First-principles data

L12 NiPt₃ [#221] by DFT (PBEsol) => average DOS within approximately ±0.4 eV of the Fermi level 1.471 states/eV per atom, electron spin polarization in an energy window around E_F -24.94 %, highest spin moment of any atom 0.570 μ_B, orientationally averaged unscreened plasma frequency 7.159 eV, bulk resistivity × MFP, directional mean 4.394 10⁻¹⁶ Ω m², ΔE_mix vs. Fm-3m Ni and Fm-3m Pt -64.19 meV per atom
HfZr3C2N2 [C2] by r2SCAN+rVV10 => average DOS within approximately ±0.4 eV of the Fermi level 0.225 states/eV per atom
Mo₃AlC₂ MAX phase by DFT (PBEsol) => average DOS within approximately ±0.4 eV of the Fermi level 0.714 states/eV per atom, isotropic shear modulus μ (Hill approximation) 115.5 GPa, Hill Young's modulus E_H 297.4 GPa, C11 382.6 GPa, C12 155.0 GPa, C13 160.2 GPa
hexagonal Ta₂W₃CN₄ [#187], O substituting for C, 1 of 4 replaced by DFT (PBEsol) => average DOS within approximately ±0.4 eV of the Fermi level 0.370 states/eV per atom
cubic CuGaAl intermetallic [#216] by DFT (PBEsol) => average DOS within approximately ±0.4 eV of the Fermi level 0.281 states/eV per atom
monoclinic Nb₄AsP₃ [#5] by r2SCAN+D3(BJ) => average DOS within approximately ±0.4 eV of the Fermi level 0.231 states/eV per atom
trigonal tantalum tungsten molybdenum sulfide (TaW₂MoS₈) [#156], neutral W-site vacancy (site 2 of 2), 36 atoms per supercell by PBE+D3(BJ) => average DOS within approximately ±0.4 eV of the Fermi level 0.223 states/eV per atom
trigonal palladium selenide (PdSe) [#164], neutral Se antisite on the Pd site, 36 atoms per supercell by DFT (PBEsol) => average DOS within approximately ±0.4 eV of the Fermi level 0.529 states/eV per atom
BaSc4Si3 [P4/mmm] by DFT-LDA => average DOS within approximately ±0.4 eV of the Fermi level 0.754 states/eV per atom
HfZr5N6 [C2/m], C substituting for N (next to 6 Zr), 8.33% C by DFT (PBEsol) => average DOS within approximately ±0.4 eV of the Fermi level 0.310 states/eV per atom
rhombohedral SiSn [#160], Bi substituting for Sn (next to 4 Sn), 1 of 16 replaced by DFT (PBEsol) => average DOS within approximately ±0.4 eV of the Fermi level 0.186 states/eV per atom
tetragonal cobalt hafnium zirconium silicide (Co₄HfZrSi₄) [#123], Ge substituting for Si (site 2 of 2), Ge doping level: 25% by AM05 => average DOS within approximately ±0.4 eV of the Fermi level 0.578 states/eV per atom
SnSi5C3Ge3 [P1] by DFT (PBE) => average DOS within approximately ±0.4 eV of the Fermi level 0.132 states/eV per atom
trigonal Si₂CGe [#156] by RPBE => average DOS within approximately ±0.4 eV of the Fermi level 0.146 states/eV per atom
rhombohedral Sb [#166], substitutional Pb atom, 3.12% Pb doping, -1% biaxial strain in the (0001) plane by DFT (PBEsol) => average DOS within approximately ±0.4 eV of the Fermi level 0.274 states/eV per atom
monoclinic titanium tin selenide (TiSnSe₄) [#10] by r2SCAN meta-GGA => average DOS within approximately ±0.4 eV of the Fermi level 0.245 states/eV per atom
hexagonal Mg₂MoN₂Cl [#187] by SCAN (remark: doubtful) => average DOS within approximately ±0.4 eV of the Fermi level 0.412 states/eV per atom
Hf4CNS2 [P-3m1] by DFT-LDA => average DOS within approximately ±0.4 eV of the Fermi level 0.319 states/eV per atom
orthorhombic zirconium titanium boride (ZrTiB₄) [#71] by DFT (PBE) => average DOS within approximately ±0.4 eV of the Fermi level 0.123 states/eV per atom, orientationally averaged unscreened plasma frequency 3.967 eV, bulk resistivity × MFP, directional mean 22.60 10⁻¹⁶ Ω m², mixing energy relative to TiB₂ and ZrB₂ in the P6/mmm structure 45.09 meV per atom
tetragonal magnesium palladium phosphide (MgPd₅P) [#123] by TPSS (remark: doubtful) => average DOS within approximately ±0.4 eV of the Fermi level 0.327 states/eV per atom
HfTiC2 [R-3m], B substituting for C, 1 in 14 by r2SCAN meta-GGA => average DOS within approximately ±0.4 eV of the Fermi level 0.162 states/eV per atom
monoclinic Ti₂Ta₂Si₃Ge [#6], In substituting for Ge, 1 of 4 replaced by rev-vdW-DF2 => average DOS within approximately ±0.4 eV of the Fermi level 0.606 states/eV per atom
cubic Ta₃Nb intermetallic [#225], Ti substituting for Ta (next to 4 Nb and 4 Ta), 1 of 24 replaced by r2SCAN meta-GGA => average DOS within approximately ±0.4 eV of the Fermi level 1.288 states/eV per atom
Pb2TiVO6 [P4/mmm] by LAK => average DOS within approximately ±0.4 eV of the Fermi level 0.267 states/eV per atom
monoclinic IrNi₂Cu₂Al₅ intermetallic [#8] by WC => average DOS within approximately ±0.4 eV of the Fermi level 0.354 states/eV per atom
tetragonal yttrium cobalt germanide (YCo₂Ge₂) [#139] by DFT (PBEsol) => average DOS within approximately ±0.4 eV of the Fermi level 0.715 states/eV per atom
hexagonal Be₁₀HfZr intermetallic [#191] by DFT-LDA => average DOS within approximately ±0.4 eV of the Fermi level 0.232 states/eV per atom, mixing energy relative to Be₅Zr and Be₅Hf in the P6/mmm structure -0.129 meV per atom
epsilon-HfH2 [I4/mmm], neutral H vacancy, 24-atom cell by r2SCAN meta-GGA => average DOS within approximately ±0.4 eV of the Fermi level 0.197 states/eV per atom
trigonal tantalum vanadium carbide (TaVC) [#156], O substituting for C, 1 of 9 replaced by DFT (PBE) => average DOS within approximately ±0.4 eV of the Fermi level 0.496 states/eV per atom
orthorhombic InGaAlAsSb₂ [#21] by r2SCAN meta-GGA => average DOS within approximately ±0.4 eV of the Fermi level 0.353 states/eV per atom
cubic palladium selenide (PdSe₂) [#205] by BLYP => average DOS within approximately ±0.4 eV of the Fermi level 0.565 states/eV per atom
HfMoN2 [P-6m2], neutral N vacancy, 36-atom cell by DFT (PBE) => average DOS within approximately ±0.4 eV of the Fermi level 0.475 states/eV per atom